monoclinic ordered Ba0.5Ca0.5Bi [P21/m] by r2SCAN+rVV10 => ρ 6.39 g/cc, signed distance to the hull of all other phases (positive above) 123 meV per atom, crystal binding energy relative to isolated atoms 3.31 eV atom⁻¹, electronic density of states at the Fermi level N(EF) 0.14 per eV per atom
La2BiThO4 [P4/mmm] by r²SCAN => ρ 8.08 g/cc, signed distance to the hull of all other phases (positive above) 5 meV per atom, crystal binding energy relative to isolated atoms 6.83 eV atom⁻¹, electronic density of states at the Fermi level N(EF) 0.09 per eV per atom